Computed values

## trigonal Co7Cu4Ni in P3m1, Co-site Pd (Pd_Co) (site 4 of 7), 4.76% Pd
r²SCAN results
density of states N(E) averaged over approximately E_F ± 0.4 eV: 0.671 states/eV per atom
spin polarisation near the Fermi level: -52.82 %
cell spin magnetic moment: 36.35 Bohr magnetons
maximum atom-resolved spin moment: 1.890 Bohr magnetons

## CaRuGa2 in Pnma
HSE06 results
calculated energy gap: 0.0 eV

## rhombohedral Cr2K2O8Pb in R-3m, neutral Cr vacancy (V_Cr), 26-atom cell
HSE06 results
calculated widest band gap in the vicinity of the Fermi level: 3.015 eV
calculated HOMO-LUMO energy gap ΔE_HL: 3.015 eV

## Ta3W, thin film exposing the (110) face, about 9 Å thick
HSE06 results
calculated energy gap: 0.0 eV

## trigonal Al3PdRh2Zr3 in P31m, Rh-site Co (Co_Rh), 1 in 6
PBEsol+DMFT results
highest long-lived on-site d-electron moment in the paramagnetic (PM) phase: 0.184 Bohr magnetons
instantaneous d-shell moment (maximum over sites): 1.461 Bohr magnetons

## orthorhombic AlAs3Sc4Se3 in Pmm2
rMS-RPBEl results
remark: doubtful
hole conductivity effective mass (directional harmonic mean): 1.720 mₑ

## Ti3Co2Cu in P-3m1
EAM (force field) results
lowest optical-branch frequency at the BZ center (negative for an imaginary mode): 113.8 cm-1

## L12 TiPt3 in Pm-3m, Nb substituting for Ti, 1 in 8
r²SCAN results
substitution energy E_sub: 1.3 eV

## monoclinic Al2Rb2SSe3 in Pm
PET-MAD-S 1.6 (machine-learned potential) results
mean atomic volume: 35 Å³/atom

## rhombohedral BiCuS2 in R-3m, (11-20) slab, 6.3 Å film
HSE06 results
calculated energy gap: 1.1 eV
lab value: bulk BiCuS2 (Pnma): band gap = 1.65 eV (approximate value)

## tetragonal Fe8Mn in I4/mmm, (100) slab, 8.4 Å film
PBEsol results
vacuum work function: 4.1 eV

## rhombohedral InSb2Sn in R-3m, In-site Ga (Ga_In), 1 in 7
r²SCAN results
density of states N(E) averaged over approximately E_F ± 0.4 eV: 0.480 states/eV per atom

## MgGa2SnAs4 in I-42m
B1WC results
mean atomic volume: 25 Å³/atom

## orthorhombic C7GeSi8 in Amm2, neutral C vacancy (V_C) (site 4 of 4), 32-atom cell
v2-sregTM results
calculated HOMO-LUMO energy gap ΔE_HL: 0.000 eV

## TaTi2Fe in Ama2
HSE06 results
mean atomic volume: 15 Å³/atom

## MgZn2Se2Te in Imm2
PBEsol results
calculated direct gap E_g,dir: 1.120 eV

## rhombohedral Bi2CuFeO6 in R3, neutral Bi vacancy (V_Bi) (site 2 of 2), 40-atom cell
r²SCAN+rVV10 results
remark: not the ground state
cell spin magnetic moment: 15 Bohr magnetons
maximum atom-resolved spin moment: 2.532 Bohr magnetons

## AlCr4V, thin film exposing the (101) face, about 8 Å thick, with W for the outermost Cr
HSE06 results
vacuum work function: 3.9 eV

## WMoCuAl9 in P312, neutral Cu-on-Al antisite (site 1 of 4), 36-atom cell
r²SCAN results
average displacement of first-nearest-neighbor atoms away from the defect site: -0.029 angstrom
largest atomic shift in the host crystal: 0.130 angstrom

## Ag2Cu3, thin film exposing the (101) face, about 8 Å thick
HSE06 results
density of states N(E) averaged over approximately E_F ± 0.2 eV: 0.270 states/eV per atom

## monoclinic AlIn2PSb2 in Cm, neutral P-on-Al antisite (P_Al) (next to 2 P and 2 Sb), 36-atom cell, from the pure elements
HSE06 results
remark: doubtful: it includes the strain energy of another functional's geometry
formation energy: 2.3 eV

## beta-Ge3N4 in P63/m, Ni substituting for Ge, 8.33% Ni
r²SCAN+rVV10 results
cell spin magnetic moment: 4 Bohr magnetons
maximum atom-resolved spin moment: 1.854 Bohr magnetons

## triclinic K7Pd4RbS4Se4 in P1
MACE-MPA-0+D3(BJ) (machine-learned potential) results
formation energy per atom: -1.0 eV per atom

## hexagonal Be2Hf in P6/mmm
TM results
mean atomic volume: 13 Å³/atom